formula  symmetry  theory  remark  result
Nb₂Ir₃Ru₃  P-3m1  vdW-DF-C09  doubtful: it includes the strain energy of another functional's geometry  energy of formation -0.4 eV per atom
AlSbSSe₃  P1  DFT (PBEsol)  doubtful  hole mass (harmonic mean over directions) 0.819 m_e